First-principles data

SnF₄ (I4/mmm), 2D slab, 3 layers; DFT-LDA; VBM depth below vacuum: 11.0 eV